Calculated properties

## AlRh4TiZn2 in P4/mmm, tetragonal, Ta replacing Ti (Ta_Ti), 1-in-4 replacement
optB88-vdW results
electronic DOS in a window of about ±0.4 eV centered on the Fermi energy: 0.234 states/eV per atom

## LaNiO2 in P4/mmm, tetragonal, Ba replacing La (Ba_La), 1-in-8 replacement
HSE06 results
remark: doubtful
total spin moment per cell: 6.923 μ_B
largest local spin magnetic moment μ_spin: 0.902 μ_B

## Ce4Rh12Si in Im-3m, cubic, neutral Rh vacancy (V_Rh) (9-fold site), relative to the pure elements, supercell of 34 atoms
HSE06 results
remark: doubtful: it includes the strain energy of another functional's geometry
E_form: 1.13 eV

## C6Hf7N2Ta in Cm, monoclinic, neutral Hf vacancy (V_Hf) (site 1 of 7), relative to the pure elements, supercell of 48 atoms
WC results
remark: doubtful: it includes the strain energy of another functional's geometry
E_form: 6.45 eV